{"compound": "ordered Sn0.5Ge0.5Se2", "space_group": "P-42c", "system": "neutral Se vacancy, 24-atom cell, from the pure elements", "method": "LDA", "remark": "doubtful: it includes the strain energy of another functional's geometry", "defect formation enthalpy ΔHf [eV]": 1.43}
{"compound": "BiSb5Se6Te3", "space_group": "P1", "system": "neutral Bi self-interstitial, 30-atom cell, from the pure elements", "method": "rVV10", "remark": "doubtful", "defect formation enthalpy ΔHf [eV]": 1.89}
{"compound": "TaMoS2Te2", "space_group": "Pm", "system": "neutral H interstitial, 24-atom cell, from the pure elements", "method": "r²SCAN+rVV10", "defect formation enthalpy ΔHf [eV]": -0.33}
{"compound": "AuAgTe4", "space_group": "P2/c", "system": "neutral Ag-on-Au antisite defect, 24-atom cell, from the pure elements", "method": "PET-MAD-S 1.6 (machine-learned potential)", "defect formation enthalpy ΔHf [eV]": 0.33}
{"compound": "Pd2P", "space_group": "P31m", "system": "neutral Pd vacancy (4-fold site), 27-atom cell, P-rich", "method": "PBEsol", "defect formation enthalpy ΔHf [eV]": 0.16}
{"compound": "RhAuCu4", "space_group": "F-43m", "system": "neutral Rh vacancy, 24-atom cell, from the pure elements", "method": "MACE-MPA-0 (machine-learned potential)", "defect formation enthalpy ΔHf [eV]": 0.72}
{"compound": "Ca4Mg", "space_group": "I4/m", "system": "neutral Mg vacancy, 25-atom cell, Ca-rich", "method": "PET-OMat-S (machine-learned potential)", "defect formation enthalpy ΔHf [eV]": 0.48}
{"compound": "Ti8Sn", "space_group": "I4/mmm", "system": "neutral C interstitial, 27-atom cell, Sn-rich", "method": "PBEsol", "defect formation enthalpy ΔHf [eV]": -1.84}
{"compound": "HfSn3S3Se5", "space_group": "P3m1", "system": "neutral Sn-on-Se antisite defect (site 3 of 5), 36-atom cell, from the pure elements", "method": "r²SCAN+D3(BJ)", "remark": "doubtful: it includes the strain energy of another functional's geometry", "defect formation enthalpy ΔHf [eV]": 1.32}
{"compound": "ErPd2In", "space_group": "Fm-3m", "system": "neutral In-on-Pd antisite, 32-atom cell, from the pure elements", "method": "PET-OMat-S (machine-learned potential)", "defect formation enthalpy ΔHf [eV]": 1.52}
{"compound": "Hf2TaS2Se4", "space_group": "P3m1", "system": "neutral Se vacancy (site 4 of 4), 36-atom cell, from the pure elements", "method": "rVV10", "defect formation enthalpy ΔHf [eV]": 2.12}
{"compound": "Rb2OsO2F4", "space_group": "C2/m", "system": "neutral F vacancy, 36-atom cell, from the pure elements", "method": "r2SCAN", "defect formation enthalpy ΔHf [eV]": 4.18}
{"compound": "Hf3TiNbN5", "space_group": "R3m", "system": "neutral Nb vacancy, 40-atom cell, from the pure elements", "method": "r2SCAN", "remark": "doubtful", "defect formation enthalpy ΔHf [eV]": 0.77}
{"compound": "Ga2AlSb3", "space_group": "P63mc", "system": "neutral Ga vacancy (site 2 of 2), 36-atom cell, from the pure elements", "method": "vdW-DF3-opt2", "remark": "doubtful: it includes the strain energy of another functional's geometry", "defect formation enthalpy ΔHf [eV]": 1.78}
{"compound": "MgCd3Zn2O6", "space_group": "Pm", "system": "neutral O vacancy (site 3 of 6), 24-atom cell, from the pure elements", "method": "HSE06", "remark": "doubtful: it includes the strain energy of another functional's geometry", "defect formation enthalpy ΔHf [eV]": 2.60}
{"compound": "MgAg2Ga5", "space_group": "Pbam", "system": "neutral Mg vacancy, 32-atom cell, from the pure elements", "method": "HSE06", "remark": "doubtful: it includes the strain energy of another functional's geometry", "defect formation enthalpy ΔHf [eV]": 0.37}
{"compound": "VPd14Ga", "space_group": "P4/mmm", "system": "neutral Pd vacancy (site 2 of 5), 32-atom cell, from the pure elements", "method": "MACE-MPA-0 (machine-learned potential)", "defect formation enthalpy ΔHf [eV]": 1.11}
{"compound": "Ba2Pd3In", "space_group": "R-3m", "system": "neutral In-on-Ba antisite, 24-atom cell, from the pure elements", "method": "HSE06", "remark": "doubtful: it includes the strain energy of another functional's geometry", "defect formation enthalpy ΔHf [eV]": -0.18}
{"compound": "ordered Sn0.1875Ge0.75Si0.0625", "space_group": "Pm", "system": "neutral Ge vacancy (site 3 of 12), 32-atom cell, from the pure elements", "method": "MACE-MPA-0 (machine-learned potential)", "defect formation enthalpy ΔHf [eV]": 0.95}
{"compound": "Sb4Se3", "space_group": "R-3m", "system": "neutral Sb vacancy (3-fold site), 28-atom cell, Sb-rich", "method": "OFR2", "remark": "doubtful: it includes the strain energy of another functional's geometry", "defect formation enthalpy ΔHf [eV]": 1.75}
{"compound": "Hf3Sn2S5Se5", "space_group": "P3m1", "system": "neutral S-on-Sn antisite defect (site 2 of 2), 45-atom cell, from the pure elements", "method": "SevenNet-l3i5 (machine-learned potential)", "remark": "doubtful: it includes the strain energy of another functional's geometry", "defect formation enthalpy ΔHf [eV]": 2.78}
{"compound": "MgCd5Te6", "space_group": "P2", "system": "neutral Cd-on-Te antisite (next to 4 Cd), 24-atom cell, from the pure elements", "method": "LDA", "remark": "doubtful: it includes the strain energy of another functional's geometry", "defect formation enthalpy ΔHf [eV]": 2.97}
{"compound": "Nb2V2CN3", "space_group": "P3m1", "system": "neutral C vacancy, 32-atom cell, from the pure elements", "method": "r2SCAN", "defect formation enthalpy ΔHf [eV]": 1.12}
{"compound": "Sr3TiRuO7", "space_group": "I4mm", "system": "neutral O vacancy (next to 2 Ru), 48-atom cell, from the pure elements", "method": "PBEsol", "remark": "doubtful", "defect formation enthalpy ΔHf [eV]": 3.56}
{"compound": "NbWCrMn", "space_group": "F-43m", "system": "neutral W vacancy, 32-atom cell, from the pure elements", "method": "r2SCAN", "defect formation enthalpy ΔHf [eV]": 4.09}
{"compound": "In2GaAlP4", "space_group": "Pc", "system": "neutral P vacancy (next to 1 Al, 2 Ga and 1 In), 32-atom cell, from the pure elements", "method": "PBEsol", "remark": "doubtful", "defect formation enthalpy ΔHf [eV]": 3.05}
{"compound": "Ta8Mo", "space_group": "I4/mmm", "system": "neutral C at an interstitial site, 27-atom cell, from the pure elements", "method": "r²SCAN+SOC", "remark": "doubtful: it includes the strain energy of another functional's geometry", "defect formation enthalpy ΔHf [eV]": -1.16}
{"compound": "Ag2Cu7", "space_group": "P-31m", "system": "neutral Ag vacancy, 27-atom cell, Ag-rich", "method": "PET-OMAD-S (machine-learned potential)", "defect formation enthalpy ΔHf [eV]": 0.64}
{"compound": "Ca2Pd2Cu4P5", "space_group": "I4/mmm", "system": "neutral Ca vacancy, 26-atom cell, from the pure elements", "method": "rev-vdW-DF2", "remark": "doubtful: it includes the strain energy of another functional's geometry", "defect formation enthalpy ΔHf [eV]": 3.01}
{"compound": "ZrTi2Al5", "space_group": "C2/m", "system": "neutral Al-on-Ti antisite defect, 32-atom cell, from the pure elements", "method": "PBEsol", "remark": "doubtful: it relaxed to a cell whose proportions differ from the given one's by over 8%", "defect formation enthalpy ΔHf [eV]": 0.36}
{"compound": "Y2ScGa9", "space_group": "P4/mmm", "system": "neutral Ga vacancy (site 1 of 4), 24-atom cell, from the pure elements", "method": "HSE06", "remark": "doubtful: it includes the strain energy of another functional's geometry", "defect formation enthalpy ΔHf [eV]": 0.97}
{"compound": "ZrTa2WC4", "space_group": "I-4m2", "system": "neutral W vacancy, 32-atom cell, from the pure elements", "method": "rSCAN", "remark": "doubtful: it includes the strain energy of another functional's geometry", "defect formation enthalpy ΔHf [eV]": 2.39}